Ba3La6CoNi2 in P-31m, no. 162 / MACE-MPA-0 (machine-learned potential) / softest optical mode frequency at q = 0 (negative if unstable): -31.87 cm-1
MnFe3PdCo5 in Pmm2, no. 25 / DFT-PBEsol (remark: doubtful) / softest optical mode frequency at q = 0 (negative if unstable): 62.17 cm-1
Rb3CoH6 in Fm-3m, no. 225 / DFT-PBEsol / softest optical mode frequency at q = 0 (negative if unstable): 81.05 cm-1
cubic sodium niobate / DFT-PBEsol / softest optical mode frequency at q = 0 (negative if unstable): -171.0 cm-1
NiB2SiO6 in R-3, no. 148 / CHGNet 0.3.0 (machine-learned potential) / softest optical mode frequency at q = 0 (negative if unstable): 180.8 cm-1
Lu3FeO6 in Cmc21, no. 36 / PET-OMat-S (machine-learned potential) / softest optical mode frequency at q = 0 (negative if unstable): 71.34 cm-1
InAu2Al2P5 in C2221 / SevenNet-0 (machine-learned potential) / softest optical mode frequency at q = 0 (negative if unstable): 36.89 cm-1
BaMg2Si2O7 in C2/c, no. 15, under uniaxial strain of -1% in the [100] direction / DFT-PBEsol / softest optical mode frequency at q = 0 (negative if unstable): 58.95 cm-1 / average high-frequency dielectric constant: 2.951 / zero-frequency electronic refractive index (directional average): 1.718
CsRbLa2O4 in P-6m2, no. 187 / SevenNet-l3i5 (machine-learned potential) / softest optical mode frequency at q = 0 (negative if unstable): 31.04 cm-1
Sr2ScTaO6 in P4/mmm, no. 123 / SevenNet-0 (machine-learned potential) / softest optical mode frequency at q = 0 (negative if unstable): -69.58 cm-1
Mg8Al in I4/mmm / DFT-PBEsol / softest optical mode frequency at q = 0 (negative if unstable): 134.2 cm-1
Sc6Al2O in Fm-3m, no. 225 / DFT (r2SCAN) / softest optical mode frequency at q = 0 (negative if unstable): 102.0 cm-1
MoW2Ge in Ama2 / PET-OMat-S (machine-learned potential) / softest optical mode frequency at q = 0 (negative if unstable): 99.16 cm-1
Mg2NiCd in Fm-3m, no. 225 / HSE12s / softest optical mode frequency at q = 0 (negative if unstable): 74.95 cm-1
Zr4Li in C2/m, no. 12 / PET-OMAD-S (machine-learned potential) / softest optical mode frequency at q = 0 (negative if unstable): 62.17 cm-1
Zr2CoNiSi2 in C2/m, no. 12 / DFT-PBEsol / softest optical mode frequency at q = 0 (negative if unstable): 161.1 cm-1